Simulation summary

r2SCAN+rVV10 run on amorphous SiO2 surface model (OH coverage = 4.1 nm⁻²), band of the umbrella of CH3 bonded to C (one mode per cell) at the reacting site after the step O-H* + Si(nPr)Cl3 → O-Si(nPr)Cl2* + HCl, simulation cell of 1.5 nm² (remark: not checked against measurements; one small patch, and a learned potential made the glass; the product may have lower forms) finished: infrared intensity (per cell, field normal to the surface) = 0.5 km/mol
DFT (PBEsol) run on otherwise H-covered Si(110), band of the antisymmetric stretch of H bonded to two Si (one mode per cell) at the reacting site after the step SiH2Cl* → SiH* + HCl(g) (at two bonded surface atoms (Si-SiH2Cl and Si-H)), 1.3 nm² cell (remark: not checked against measurements; the product may have lower forms) finished: infrared intensity (per cell, field normal to the surface) = 45 km/mol